Simulation summary

PBEsol, quasi-harmonic to first order run on LaTiSbO6 (P6_322, #182) finished: orientationally averaged linear TEC α at T = 300 K (GGA-PBEsol) = 4.7 10⁻⁶/K, average linear thermal expansion coefficient from 300 to 1000 K calculated with PBEsol = 6.0 10⁻⁶/K, average Grüneisen parameter at 300 K (PBEsol) = 0.83, thermal pressure coefficient αK_T at 300 K (PBEsol) = 1.95 MPa/K
hybrid DFT (HSE06) run on MnAl3Sb3Se (R3m) finished: net spin moment = 0.00 μ_B/atom
r2SCAN+U run on MoBO3 (R-3c, #167) (remark: without LO-TO splitting) finished: highest phonon wavenumber at q = 0 (without LO–TO splitting) = 1267 cm^-1
DFT (r2SCAN) run on Sn2O (Imma, #74) finished: net spin moment = 0.00 μ_B/atom
r2SCANh run on chalcopyrite ZnGeSb2 (I-42d, #122) finished: computed minimum vertical gap between the valence and conduction bands = 0.60 eV, mass density = 5.60 g/cm^3, E_compound − E_competing phases = 18 meV atom⁻¹
DFT (r2SCAN) run on Ba3RuH6O (P4/mbm) finished: mass density = 5.55 g/cm^3, cohesive energy = 3.68 eV atom⁻¹
DFT (r2SCAN) run on Mg2PdCu3 (P6_3/mmc, #194) finished: G = 33 GPa, Young's modulus E = 90 GPa
r2SCAN+U with independent particles and r2SCAN+U's gap, at long wavelengths run on Sr2NbVO6 (I4/m, #87) finished: zero-frequency birefringence at the independent-particle level = 0.020, static refractive index in the independent-particle approximation = 2.39
phonons alone in PBEsol, with the spins held in order, at 300 K run on MnFeNiSi (F-43m, #216) finished: phonon-limited electrical resistivity at 300 K = 17.38 μΩ cm, phonon-limited electron mean free path at 300 K = 6.9 nm
DFT (r2SCAN) run on Ni2FeS3 (P-62m, #189) finished: bulk modulus B = 105 GPa
r2SCAN's bands fitted to HSE06's (with spin-orbit coupling) run on AgCu3O2 (R-3m, #166), temperature: 600, bands: hse06, carriers: electrons, doping: 19 finished: HSE06+SOC band gap of the bands used = 1.82 eV
r2SCAN+rVV10 run on AgMgGaSe3 (Cm, #8) finished: BTE-calculated LTC along the a axis at 300 K using r2SCAN = 1.18 W/mK, κL along b at 300 K (r2SCAN, phonon BTE) = 2.05 W/mK, phonon thermal conductivity along the c axis at 300 K from r2SCAN Boltzmann transport calculations = 1.17 W/mK, κ-weighted median phonon MFP (r2SCAN, BTE, 300 K) = 14.4 nm, r2SCAN-BTE orientationally averaged lattice thermal conductivity at 300 K in the isotopically pure limit = 1.52 W/mK, four-phonon (4ph) share of scattering among the phonons responsible for heat transport at 300 K from the Peierls–Boltzmann equation in r2SCAN = 31.8 %